Simulation summary

- Cu1 In1 S2 (space group Pnma, #62), (010) face, d_slab = 9.5 Å: HSE06 calculated smallest direct gap 1.429 eV; vs measured: bulk Cu1 In1 S2 (chalcopyrite, I-42d): band gap 1.5 eV
- Cd1 Fr1 P1 (space group P4/nmm, #129), (101) face, d_slab = 8.0 Å: HSE06 calculated smallest direct gap 0.694 eV
- MgPbSnSe3 (space group P3m1), (11-20) surface, 8.3 Å film: GLLB-SC calculated smallest direct gap 2.692 eV
- Li1 Na1 Te1 (space group P4/nmm, #129), (100) face, d_slab = 11.2 Å: HSE06 calculated smallest direct gap 2.646 eV
- O3 Ti1 Tl2 (space group Pnma, #62), (100) face, d_slab = 6.3 Å: HSE06 (remark: doubtful: the cells may differ in a second way, such as a distortion that only some of them made, so their differences needn't come from the stated change) calculated smallest direct gap 4.068 eV
- Ag1 Hg1 Rb1 Se2 (space group C2/m, #12), (010) face, d_slab = 8.8 Å: HSE06 calculated smallest direct gap 2.018 eV
- BiIn3Sb2Te9 (space group Cm), sheet, 2 layers: HSE06+D3(BJ) calculated smallest direct gap 0.755 eV
- Br6 Cd1 Sb1 Tl1 (space group P312, #149), (11-20) face, d_slab = 3.6 Å: HLE16 calculated smallest direct gap 2.556 eV
- LiScI4 (space group C2/m): LDA (VWN) calculated smallest direct gap 1.476 eV
- Be1 Cd1 Se2 (space group Pna2_1, #33): r2SCAN calculated smallest direct gap 2.384 eV
- La2 O6 Pt1 Zn1 (space group R-3, #148), (11-20) face, d_slab = 5.7 Å: HISS+SOC calculated smallest direct gap 2.839 eV
- KGaPo2 (space group I4/mcm): TM calculated smallest direct gap 0.715 eV
- K1 Nb1 O3 (space group R-3, #148): HSEsol calculated smallest direct gap 5.535 eV
- BaTiV2O8 (space group C2/m): SCAN+rVV10 calculated smallest direct gap 2.846 eV
- La2 O2 Pd1 (space group I4/mmm, #139), (100) face, d_slab = 3.9 Å: HSE06 calculated smallest direct gap 1.670 eV
- Cl3 Rb1 Sr1 (space group Pnma, #62), (001) face, d_slab = 15.2 Å: HSE06 calculated smallest direct gap 6.005 eV
- Br6 Cd1 Cs1 Y1 (space group P312, #149), (11-20) face, d_slab = 7.2 Å: SOGGA calculated smallest direct gap 3.372 eV
- ordered MoS0.5Te1.5 (space group C2/m, #12), 2D sheet, 3-layer stack: GW (G0W0@PBEsol) calculated smallest direct gap 1.305 eV
- N2 S1 Zr2 (space group P-3m1, #164): HSE03 calculated smallest direct gap 2.387 eV
- HfSn3S5Se3 (space group Pm), sheet, 2 layers: r2SCAN+D3(BJ) calculated smallest direct gap 1.113 eV
- Cl2 N2 S3 (space group P2_1, #4), 2D sheet, 2-layer stack: HSE03 calculated smallest direct gap 2.539 eV, direction-averaged hole mass m_h (harmonic mean) 1.784 m0
- Cd1 Mg1 O6 Zn4 (space group C2/m, #12), (100) face, d_slab = 19.5 Å: r2SCAN calculated smallest direct gap 1.347 eV
- MgZrN2 (space group I41/amd): HSE06 calculated smallest direct gap 1.607 eV
- ordered Sn0.6Ge0.4Se2 (space group C2/m, #12), 2D sheet, 1L: rVV10 calculated smallest direct gap 0.157 eV